## diamond (C), -0.8% uniaxial strain along [001]
PET-OMAD-S (machine-learned potential) results
remark: without LO-TO splitting
top zone-centre optical mode: 1300 cm-1
measured: unstrained C (diamond, Fd-3m): highest zone-centre phonon 1332 cm⁻¹ (single crystal, Raman)